When a surface Rh atom (bonded to 9 Rh, and to C of the adsorbate; 0.1 Å above the adsorbate-free surface's top heavy atom) beside the adsorbed product of the step ZnEt2 → ZnEt* + Et* on pristine Rh(111) (adsorption density 1.01 nm⁻²) is calculated with r²SCAN+rVV10 (remark: the product may have lower forms), the shortest bond length Rh-Rh is 2.68 Å, the longest bond length Rh-Rh is 2.77 Å and the bond length Rh-C (to the adsorbate) is 2.08 Å.